Compound & Symmetry & Theory & Largest spin moment on one atom [μB] \\
\hline
gallium gadolinium oxide GaGdO$_{3}$ & #63 & GGA-PBEsol & 6.786 \\